Calculated properties

r²SCAN+U+rVV10 run on MoF₄ (molybdenum tetrafluoride) (I4/mmm) finished: rigidity modulus = 44 GPa, Young's modulus = 109 GPa
r2SCAN run on Fe2MnGa (Fm-3m), (110) surface finished: vacuum work function = 4.51 eV
r²SCAN+rVV10 run on AlNaSbAs₃ (Pnma), (101) face finished: surface energy γ = 0.66 J m-2
r²SCAN+U run on Cs₅NiO₆ (P1̄) (remark: the magnetic order is undecided) finished: maximum atomic magnetic moment μ_max = 0.83 Bohr magnetons, magnetization = 0.04 T, energetic preference for ferromagnetism over the lowest-lying alternative ordering = 0.0 meV per magnetic atom
r2SCAN run on GaYbC₃ (P6/mmm) finished: enthalpy of formation = -0.31 eV atom⁻¹
r²SCAN, static, by perturbation theory run on Ga₅Si₂As₅Se₄ (C2) finished: static Kurtz–Perry effective NLO coefficient dKP = 36.31 pm/V, static SHG d_max (parallel polarizations) = 49.90 pm/V
anisotropic Eliashberg theory in r²SCAN run on Au₂BaGe₂ (I4/mmm) finished: anisotropic Migdal–Eliashberg critical temperature Tc calculated with r²SCAN = 2.2 K
PBEsol, for the best-conducting or the mean polarisation run on ZrN (zirconium nitride) (P6₃/mmc), wavelength: 800, thickness: 10 (remark: above a zero of ε1 at 2.56 eV that is too damped to count) finished: first plasmon energy Ep (best-conducting or mean polarisation) = 13.75 eV